compound, symmetry, system, method, remark, result
"aqueous conversion of [Cu(C6H5O)(H2O)5]⁺ (octahedral, doublet, ligand bound by 1 phenolic O) to [Cu(C6H5O)(H2O)4]⁺ (square pyramidal, doublet, ligand bound by 1 phenolic O)", -, "balanced by liquid water; ligand, in any protonation state: phenolate", ωB97M-V/SMD//B3LYP-D4 with no outer waters, not checked against measurements, standard Gibbs energy change at 25 °C 1.0 kJ/mol
"aqueous cleavage of the Si-O bond of Si(CH3)-O at a corner of the cage Si4O6, whose other corners bear H (a cluster model of a low-k organosilicate) by acid hydrolysis with H3O⁺", -, "3 extra explicit H2O, [etchant] = 1 M, direct route, no adduct", PBE0-D3(BJ)/SMD//B3LYP-D4, "this method missed its lab check; the change with temperature is unreliable; probably too high, as the hydronium must stay beside the bond", "log10 of the Eyring rate per bond in s⁻¹ (80 °C, 1 mol/L of etchant) 0.0; log10 of the Eyring rate per bond in s⁻¹ (160 °C, 1 mol/L of etchant) 0.8"
gaseous AlMe(SH)⁻, -, "singlet, anion of: methyl(sulfanyl)aluminium", ωB97X-D3(BJ), -, Hirshfeld charge on the Al atom -0.21 e; Hirshfeld charge on the methyl ligand -0.38 e; Hirshfeld charge on the sulfanyl ligand -0.41 e
Ni, Fm-3m, "F migration by the interstitial mechanism, path: the lowest for long-range travel", PBEsol, -, migration barrier 0.46 eV
amorphous InGaZnO4 (cooled at 270 K/ps), -, "Ga atom (neighbours O at 1.83, 1.85, 1.87 and 1.93 Å; nearest metal Zn at 3.19 Å; 2.29 Å from the defect) at interstitial H (charge 0; as H on metal; nearest metals Zn at 1.8 Å, Ga at 2.3 Å, Zn at 2.4 Å, Ga at 2.5 Å and Ga at 3.3 Å)", r²SCAN, a learned potential made the glass; the structure isn't a minimum in HSE06; this form is never the stable one in HSE06, net s spin on the atom (in its PAW sphere) -0.003 electrons; net p spin on the atom (in its PAW sphere) -0.005 electrons; net d spin on the atom (in its PAW sphere) 0.001 electrons
"bare, unpassivated (1̄11) surface of the monoclinic polymorph of HfO₂", -, "surface Hf atom (bonded to 6 O, and to O of the adsorbate; 1.3 Å below the adsorbate-free surface's top heavy atom; one of 2 alike) beside intact adsorbed acetic acid, adsorbed at an areal density of 0.76/nm²", r2SCAN ΔSCF on r2SCAN+rVV10 geometries, "its lab check passed, but had no case like this; at best metastable, as a reacted form is lower; less sure for a transition metal in a compound", core-level Hf 4f7/2 binding-energy shift (relative to the substrate's own line) 0.04 eV; initial-state part of the Hf 4f7/2 shift (relative to the substrate's own line) -0.06 eV; final-state (screening) part of the Hf 4f7/2 shift (relative to the substrate's own line) 0.10 eV
β-Si3N4, P63/m, "Os on Si's site, charge 0", r²SCAN, such values missed their lab check; the frozen core may make Si's shifts 10 to 20% too large, "initial-state Si 2p binding-energy shift from the perfect crystal (one atom 2.8 Å from the defect's centre) 0.12 eV; initial-state Si 2p binding-energy shift from the perfect crystal (mean over 2 atoms 3.0 Å from the defect's centre, the lower in value of 2 sorts there) -0.28 eV; initial-state Si 2p binding-energy shift from the perfect crystal (mean over 2 atoms 3.0 Å from the defect's centre, the higher in value of 2 sorts there) -0.20 eV; initial-state Si 2p binding-energy shift from the perfect crystal (one atom 3.1 Å from the defect's centre) -0.01 eV; initial-state Si 2p binding-energy shift from the perfect crystal (mean over 2 atoms 3.3 Å from the defect's centre) -0.20 eV; initial-state Si 2p binding-energy shift from the perfect crystal (mean over 2 atoms 3.6 Å from the defect's centre) 0.24 eV"
gaseous Hf(OSi(CH3)(OSiH3)2)(CH3O)3, -, -, ωB97X-D3(BJ), -, dipole moment 1.92 D
amorphous 3:2:1 indium-gallium-zinc oxide, -, "Zn atom (bonded to 4 O; 3.81 Å from the defect) at an O vacancy holding two H (charge 0; as two H on metals; the missing O was bonded to 2 In and 1 Zn; nearest metals In at 2.0 Å, Zn at 2.3 Å, In at 2.4 Å, Ga at 2.8 Å and Ga at 3.4 Å)", r²SCAN, not checked against measurements; a learned potential made the glass; with the core hole its sign may differ, initial-state Zn 1s binding-energy shift (relative to its element's mean in the defect-free film) 0.11 eV; initial-state Zn 1s binding-energy shift (relative to the same atom without the defect) 0.45 eV
monoclinic (P21/c) Hf0.5Zr0.5O2 with V on 6.25% of the cation sites and N on 3.12% of the anion sites, -, "stress-free, one quasi-random Hf15Zr15V2O62N2 cell", r2SCAN+rVV10, -, density 7.787 g/cm³; effective polar phonon frequency 345 cm-1
gas-phase reaction GeMe3(NiPr2) → GeMe3 + NiPr2, -, -, a collision-limit estimate on ωB97M(2)//PBE0-D3(BJ), not checked against measurements, log10 of an upper bound on the high-pressure rate constant in s⁻¹ (200 °C) -14.1; log10 of an upper bound on the high-pressure rate constant in s⁻¹ (300 °C) -8.2; log10 of an upper bound on the high-pressure rate constant in s⁻¹ (400 °C) -4.0
the Σ3 (111)[1-10] symmetric tilt grain boundary (coherent twin) in fcc Al, -, -, PBEsol + Landauer transport, the same calculation in r2SCAN missed its lab check, specific resistance 0.132 fΩ m²; mean electron reflection probability 16.3 %; Landauer conductance per area 1.235 ×10¹⁵ S/m²
clean Ru(0001), -, "N atom (bonded to 2 C, and to Ru of the surface) of intact adsorbed pyridine, adsorbed at an areal density of 0.99/nm²", RPBE ΔSCF on r2SCAN+rVV10 geometries, "its lab check passed, but had no case like this", "core-level N 1s binding energy (from the Fermi level, calibrated to one measured line) 398.11 eV"
neutral Kr atom interacting with a neutral Sn atom in vacuum, -, "ΔE = E_pair − ΣE_atom, lowest electronic state identified", scalar-relativistic LDA, not checked against measurements, interaction energy (2.2 Å apart) 1.839 eV; interaction energy (2.4 Å apart) 0.599 eV; interaction energy (2.6 Å apart) 0.043 eV; interaction energy (2.8 Å apart) -0.176 eV; interaction energy (3 Å apart) -0.235 eV; interaction energy (3.25 Å apart) -0.215 eV
borophosphosilicate glass with three B and two P to 14 Si (modelled as Si28B6P4O75), -, "one Ne atom, at one cell's lowest site, centred 2.83 Å from the nearest atom of the undisturbed glass, closest contact Ne to O 2.86 Å, at rest", r2SCAN+rVV10, the glass is a bond-switching model, harmonic wavenumber of the guest with the glass held still (highest mode) 110 cm-1; harmonic wavenumber of the guest with the glass held still (2nd highest mode) 60 cm-1; harmonic wavenumber of the guest with the glass held still (3rd highest mode) 60 cm-1
"amorphous Si₃₆N₂₂C₂₈H₅₄ (SiCN:H, [H] = 39 at.%)", -, "one CH4 molecule, at the diffusion bottleneck of one model cell, within a ring of 12 silicon, 5 carbon and 7 nitrogen atoms, centred 1.4 Å from the nearest atom of the undistorted glass, with a closest contact of 1.85 Å between H and H", r2SCAN+rVV10, not checked against measurements; the glass is a bond-switching model, "barrier to permeation (highest point of the easiest path through the glass, relative to the free gas) 1.80 eV; barrier to diffusion (highest point of the easiest path through the glass, relative to the lowest site) 2.16 eV; zero-point correction to the barrier to permeation 0.15 eV"
amorphous 2:1:1 indium-gallium-zinc oxide, -, "O atom (bonded to 2 Ga and 1 Zn; 3.62 Å from the defect) at interstitial H (charge +1; as a hydroxyl; nearest metals Zn at 2.4 Å, Ga at 2.5 Å, In at 2.7 Å, Zn at 2.8 Å and Ga at 3.1 Å)", HSE06 on r2SCAN geometries, such values missed their lab check; a learned potential made the glass, quadrupole coupling C_Q of ¹⁷O 4.89 MHz
densified a-SiO₂, -, "reaction Si-O + H2O → Si-OH + H-O of one molecule with one Si-O bond, before the reactant molecule is introduced, at a 1.62 Å bond chosen as representative, target Si bound to 4 O, leaving-group O shared by 2 Si with a bridging angle of 137°", r2SCAN+rVV10, the glass is a bond-switching model, Bader charge of the attacked Si 3.27 e; Bader charge of the leaving O -1.63 e
amorphous 1:2:1 indium-gallium-zinc oxide, -, "Ga atom (with a share of the trapped electrons; neighbours O at 1.84, 1.90 and 1.92 Å; nearest metal In at 2.67 Å; 1.55 Å from the defect) at an O vacancy holding one H (charge -1; as H on metal; the missing O was bonded to 2 In and 1 Ga; nearest metals Ga at 1.6 Å, In at 1.9 Å, In at 2.3 Å, In at 3.2 Å and Zn at 3.3 Å)", HSE06 ΔSCF on r2SCAN geometries, "not checked against measurements; a learned potential made the glass; metals trap two of the electrons, and in HSE06 such forms are almost never as stable as charge +1; without the cell's charged background, about 0.2 eV higher per unit of positive charge", core-level Ga 2p binding-energy shift (relative to its element's mean in the defect-free film) -0.35 eV
"adsorbate-free Mo(110) against model SiOCH (methylated a-SiO₂, 2.8 Si-bound CH₃ and 1.4 OH per square nanometre)", -, "initial uptake of MoCl5 after the inhibitor butylphosphonic acid (100 Pa; a full layer wherever it stays), precursor partial pressure 10 Pa", transition-state theory on optB88-vdW//r2SCAN+rVV10 (no better than guessing on published processes), "r2SCAN+rVV10 missed its lab check on sticking probabilities; first steps on ideal surfaces, not a film's selectivity; one patch of a glass that a learned potential made; the limits are for a further step that takes 1 s or no time; the slab may have a lower form; this approach missed its lab check on selectivity", lower limit of log10 of the uptake rate on Mo(110) over that on SiOCH (250 °C) -38.4; upper limit of log10 of the uptake rate on Mo(110) over that on SiOCH (250 °C) 0.5
amorphous oxide of In and Zn in the atomic ratio 1:3, -, "O atom (bonded to 1 In and 3 Zn; 3.36 Å from the defect) at an O vacancy (charge +2; the missing O was bonded to 3 In and 1 Zn; nearest metals In at 2.0 Å, In at 2.2 Å, In at 2.6 Å, Zn at 2.8 Å and Zn at 2.9 Å)", LAK on r2SCAN geometries, such values missed their lab check; a learned potential made the glass; includes a lasting rearrangement of the glass, quadrupole coupling C_Q of ¹⁷O -2.84 MHz
Mo(CH₂CHCHCH₂)₂(CH₂CHCHCH) adsorbate on Mo(110), -, -, rev-vdW-DF2, -, shortest bond from adsorbate Mo to surface Mo 2.43 Å; shortest bond from adsorbate C to surface Mo 2.17 Å; shortest bond from adsorbate H to surface Mo 2.06 Å; longest Mo-C bond length within the adsorbate 2.47 Å; longest C-C bond length within the adsorbate 1.49 Å; C-H bond length within the adsorbate 1.15 Å
amorphous 1:4:1 indium-gallium-zinc oxide, -, "In atom (neighbours O at 2.11, 2.11, 2.17, 2.19, 2.26 and 2.57 Å; nearest metal Ga at 3.29 Å; 5.13 Å from the defect) at an O vacancy (charge +1; the missing O was bonded to 1 Ga and 2 Zn; nearest metals Ga at 1.8 Å, Zn at 2.0 Å, Zn at 2.3 Å, Ga at 3.2 Å and Ga at 3.5 Å)", LAK on r2SCAN geometries, not checked against measurements; a learned potential made the glass; the isotropic part lacks core polarization; this form is never the stable one in HSE06, isotropic ¹¹⁵In hyperfine coupling 82.0 MHz; principal ¹¹⁵In hyperfine value (smallest in size) 80.0 MHz; principal ¹¹⁵In hyperfine value (middle in size) 80.0 MHz; principal ¹¹⁵In hyperfine value (largest in size) 87.0 MHz
gaseous PH(SMe), -, name: hydrido(methanethiolato)phosphorus, ωB97M-V//ωB97X-D3(BJ), not checked against measurements, adiabatic electron affinity 1.30 eV
yttrium-doped wurtzite Al₀.₆₇Sc₀.₃₃N (2.08% of cation sites), -, "zero stress, single Al₃₁Sc₁₆YN₄₈ SQS, homogeneous polarization switching via the nonpolar h-BN-like phase", r²SCAN, -, spontaneous polarization (half the charge switched along c) 109.5 μC/cm²
"Mo(CO)6 adsorbed on Si(111), with one CH3 on each top Si atom", -, "coverage 0.87 per nm², intact", RPBE-D3//r2SCAN+rVV10, not checked against measurements, adsorption energy (negative if bound) -0.32 eV
bulk CoCl2, R-3m, etch reaction CoCl2(s) + 2 pyridine(g) → CoCl2(py)2(g) (py = pyridine), r2SCAN+rVV10, -, overall reaction energy per atom removed -0.43 eV
O₂ on an otherwise clean Pd(111) surface, -, "undissociated, 0.95 molecules/nm²", r2SCAN+rVV10, -, net Bader charge on the adsorbate -0.66 e; work function change on adsorption 0.19 eV; magnitude of the adsorbate's Hirshfeld spin moment 0.00 μB
polar orthorhombic (Pca21) HfO₂ with Gd on 12.5% of the cation sites and Nb on 12.5% of the cation sites, -, "zero external stress, one Hf₂₄Gd₄Nb₄O₆₄ SQS supercell, one domain, index 1 for the long axis and 3 for the polar axis, pointing along P relative to fluorite", r2SCAN+rVV10, not checked against measurements, elastic constant C44 88 GPa; elastic constant C55 84 GPa; elastic constant C66 126 GPa
gaseous MoOI3, -, 10 Pa in 100 Pa N₂, unimolecular rate theory on ωB97M(2)//PBE0-D3(BJ), the same calculation in ωB97M-V missed its lab check on main-group rates, log10 of an upper bound on the total one-step unimolecular decomposition rate in s⁻¹ (100 °C) -14.5; log10 of an upper bound on the total one-step unimolecular decomposition rate in s⁻¹ (200 °C) -8.7; log10 of an upper bound on the total one-step unimolecular decomposition rate in s⁻¹ (300 °C) -5.0; log10 of an upper bound on the total one-step unimolecular decomposition rate in s⁻¹ (400 °C) -2.5; temperature at which an upper bound on the total one-step unimolecular decomposition rate reaches 0.01 s⁻¹ 425 °C
reaction Rh(CO)(N₂)(g) + e⁻ → Rh(CO)(g) + N₂⁺(g) + 2e⁻, -, -, B2GP-PLYP-D3(BJ)//ωB97X-D3(BJ), not checked against measurements, thermochemical threshold energy at 0 K 16.47 eV
neutral C atom interacting with a neutral Rh atom in vacuum, -, "lowest-energy state found, zero impact parameter, as a function of c.m. collision energy", scalar-relativistic LDA, not checked against measurements, distance of closest approach (at 1 eV) 1.186 Å; distance of closest approach (at 3 eV) 1.158 Å; distance of closest approach (at 10 eV) 1.084 Å; distance of closest approach (at 30 eV) 0.963 Å; distance of closest approach (at 100 eV) 0.787 Å; distance of closest approach (at 300 eV) 0.607 Å